Simulation summary

Q: What does HSE give for CaGe2S2 (P-3m1)?
A: The calculated band gap is 0.3 eV.

Task: estimate the HSE result for ordered Ga₀.₅Al₀.₅Sb (R3m).
Answer: calculated band gap 1.0 eV

Q: What does r2SCANh give for Cd₇InP₁₆ (P1)?
A: The calculated band gap is 0.8 eV.

Task: estimate the evGW0 result for barium hexafluorogermanate (BaGeF₆) (R-3).
Answer: calculated band gap 11.9 eV

Q: What does HSE give for VRe3N2 (P-6m2)?
A: The calculated band gap is 0.0 eV.

Q: What does HSE give for magnesium telluride (MgTe) (Pm-3n)?
A: The calculated band gap is 3.0 eV.
Experimentally, MgTe (phase not stated) has a band gap of 3.49 eV.

Q: What does r²SCAN give for NiPt4Sb4 (P63/mmc)?
A: The calculated band gap is 0.0 eV.

Task: estimate the r²SCAN result for Ni₂Sn₄Te (P-3m1).
Answer: calculated band gap 0.0 eV

Q: What does G0W0 with spin-orbit coupling give for Bi₄GeSe₇ (P-3m1)?
A: The calculated band gap is 0.4 eV.

Q: What does r²SCAN give for LiHfIrSn (F-43m)?
A: The calculated band gap is 2.0 eV.

Q: What does DD-r2SCANH with spin-orbit coupling give for Ti₂Co₂GeTe (I-42d)?
A: The calculated band gap is 1.5 eV.

Task: estimate the HSE result for ScVGe (P4/nmm).
Answer: calculated band gap 0.0 eV

Q: What does evGW0 give for N₂S₄O₂ (P-1)?
A: The calculated band gap is 4.4 eV.

Q: What does r2SCANh give for Ca₆Cu₆BiSbP₄ (Amm2)?
A: The calculated band gap is 0.5 eV.

Task: estimate the HSE result for CdBe₃S₄ (P2₁).
Answer: calculated band gap 4.5 eV

Task: estimate the HSE result for BaAgPO₄ (P2₁/c).
Answer: calculated band gap 4.3 eV